Simulation summary

PW6B95-D3(BJ)//ωB97X-D3(BJ) predicts that the metathesis reaction TaI5 + SiH2Cl2 → TaClI4 + SiH2ClI in the gas phase (remark: not checked against measurements) has an activation enthalpy at 298 K (from separated reactants, singlet path) of 53.1 kJ/mol.

optB88-vdW//r2SCAN+rVV10 gives the reaction MoO2Cl2 → MoO2Cl2* (between the inhibitors) at a full inhibitor layer of pivalic acid (bound by tBuCOOH → C5H9O2* + ½ H2; 3.9 per nm²), less one molecule per cell, on bare TiN(100) surface (1.78 nm² supercell) (remark: not checked against measurements; the top may be a constrained point on the way into the layer) a transition-state energy (relative to the separated reactants) of -0.34 eV.

HSE06 predicts that O vacancy in low-density a-InGaZnO4 (density 5.53 g/cm³) (realization no. 6 of the 168-atom cell) (remark: a learned potential made the glass; not checked against measurements; the RPA puts such levels lower in energy; corrected for the glass's own relaxation) has a transition level below conduction band (+2/0, between each charge's most stable site) of 0.09 eV.

r2SCAN + Landauer transport predicts that two CsCl-type RuSi(110) crystals separated by 7 atomic planes of rock-salt TaN(111) with Ta termination (bottom layer first, near-coincidence cell with 8, 11 and 8 surface unit cells, strain no more than 3.6%, twist angles between neighbouring crystals' close-packed directions θ1 = 8°, θ2 = 8°) (remark: this method missed its lab check on sharp joins of pure metals; an idealized interface) has a specific resistance of 6.53 fΩ m², a mean electron reflection probability of 71.7 % and a Landauer conductance per area of 0.1097 ×10¹⁵ S/m².

BEEF-vdW on rescaled rev-vdW-DF2 geometries predicts that the (100) face of iridium with one tin atom incorporated substitutionally in its first atomic layer (remark: the same calculation in rev-vdW-DF2 missed its lab check on pure metals; the real surface reconstructs, unlike this one) has a substitution energy (Sn taken from solid α-Sn, Ir returned to solid Ir) of -1.70 eV and a segregation energy (from the like site 3.8 Å deep, negative if this site is favored) of -2.31 eV.

r2SCAN+rVV10 predicts that Ti(OMe)4 adsorbed on bare Mo(110) (coverage 0.89 per nm², intact) (remark: this method missed its lab check; counts from the monomer, though the vapour can be largely dimers) has an adsorption energy (negative if bound) of -3.42 eV.

HSE06-D3(BJ) on r2SCAN+rVV10 geometries gives a bilayer of GaSe-type In2SSe (Se-In-In-S from the bottom) on InSe in AbbA BaaB stacking (stacking order: bottom → top, anions: uppercase, in-plane lattices: strained to match) (remark: not checked against measurements) an electrostatic potential step (vacuum above minus below) of -182.2 mV.

harmonic transition-state theory on RPBE//rev-vdW-DF2 predicts that the reaction Ru(C6H6)* + O* → Ru(cyclo[CCHCHCHCHCH])* + OH* on Ru(10-15) has a log10 of the forward rate constant in s⁻¹ (200 °C, per site at unit coverages) of -5.3, a log10 of the forward rate constant in s⁻¹ (300 °C, per site at unit coverages) of -2.1, a log10 of the forward rate constant in s⁻¹ (400 °C, per site at unit coverages) of 0.1 and a log10 of the backward rate constant in s⁻¹ (300 °C, per site at unit coverages) of 2.5.

transition-state theory on r2SCAN+rVV10 gives the reaction O-WF5* + H2O → O-WF4(OH)* + HF (co-reactant's ligand exchange; following O-H* + WF6 → O-WF5* + HF; the grafted W is bonded to one O of the surface) on hydroxylated α-cristobalite SiO2(101) with 4.9 single silanols per nm² (1.63 nm² surface cell) (remark: this method missed its lab check on barriers) a log10 of the rate of crossing the barrier in s⁻¹ (from the gas at 1 Torr, per free site, 100 °C) of 0.1, a log10 of the rate of crossing the barrier in s⁻¹ (from the gas at 1 Torr, per free site, 200 °C) of 0.1, a log10 of the rate of crossing the barrier in s⁻¹ (from the gas at 1 Torr, per free site, 300 °C) of 0.1, a log10 of the rate of crossing the barrier in s⁻¹ (from the gas at 1 Torr, per free site, 400 °C) of 0.1, a log10 of the rate constant of crossing the barrier in s⁻¹ (from the adsorbed state, 100 °C) of 1.9 and a log10 of the rate constant of crossing the barrier in s⁻¹ (from the adsorbed state, 200 °C) of 3.8.

r2SCAN on HSE06 geometries predicts that Ga incorporated on the Zn sublattice complexed with a Zn monovacancy in wurtzite ZnO (P63mc) (charge +1, spin 1, about Cs symmetry, nucleus: Zn with 4 O at 1.94 to 2.00 Å, 2.0 Å from the atom with the most spin, mean of 2 alike, the lower in isotropic coupling's size of 2 such) has a quadrupole coupling eQVzz/h of ⁶⁷Zn of 13.6 MHz and a net spin on the atom (in its Voronoi cell) of 0.012 electrons.

PBE0-D3(BJ)//ωB97X-D3(BJ) gives the gas-phase dissociative ionization e⁻ + InF3(SMe2) → InF2(SMe2)⁺ + F + 2 e⁻ (remark: not checked against measurements) a thermochemical threshold energy at 0 K of 11.77 eV.

PBEsol on r2SCAN geometries gives an Hf atom inserted into amorphous Ta2N (relaxed from the largest voids, site-averaged) (remark: not checked against measurements; a learned potential made the glass; the glass settled further at some sites) a solution energy (against bulk Hf) of -0.75 eV.

PBEsol gives cleavage through a sheet of Sc on Co sites in the (0001) plane of Co (P63/mmc) (4.78 Sc per nm² or 1 per 4 primitive cells of the plane, neutral cell, cut between atomic planes 1.98 Å apart) a traction (at a rigid opening of 0.25 Å) of 24.6 GPa, a traction (at a rigid opening of 0.45 Å) of 31.4 GPa, a traction (at a rigid opening of 0.56 Å) of 32.1 GPa, a traction (at a rigid opening of 0.65 Å) of 31.7 GPa, a traction (at a rigid opening of 0.9 Å) of 27.9 GPa and a traction (at a rigid opening of 1.4 Å) of 17.4 GPa.

HSE06 gives an interstitial B atom in monoclinic HfO2 (charge 0, spin 1/2, about C1 symmetry, nucleus: Hf with 7 O at 2.10 to 2.21 Å and 1 B at 2.36 Å, 2.36 Å from the atom with the most spin) (remark: hardly checked against measurements for such a metal; this charge is never the stable one; the orbital term is left out, and may be large; the isotropic part lacks core polarization) an isotropic ¹⁷⁷Hf hyperfine coupling a of -20.6 MHz and an axial ¹⁷⁷Hf hyperfine coupling b (A∥ = a + 2b) of 9.03 MHz.

optB88-vdW//rev-vdW-DF2 gives the reaction Ni(CO)* → Ni* + CO* on Al/Ni-terminated NiAl(110) (remark: this method puts whole depositions too far uphill) a reaction energy (each species adsorbed separately) of 0.48 eV.

transition-state theory with Eckart tunneling on PW6B95-D3(BJ)//ωB97X-D3(BJ) gives the gas-phase oxidative addition Ir(acac)(cod) + HI → IrH(acac)(cod)I (acac: acetylacetonate, cod: 1,5-cyclooctadiene) (remark: the same calculation in ωB97M-V missed its lab check on rates; overstated, as the saddle lies below the reactants; may be far slower at low pressure) a log10 of the rate constant in cm³ molecule⁻¹ s⁻¹ (100 °C, high-pressure limit) of -12.3, a log10 of the rate constant in cm³ molecule⁻¹ s⁻¹ (200 °C, high-pressure limit) of -12.7, a log10 of the rate constant in cm³ molecule⁻¹ s⁻¹ (300 °C, high-pressure limit) of -13.0 and a log10 of the rate constant in cm³ molecule⁻¹ s⁻¹ (400 °C, high-pressure limit) of -13.2.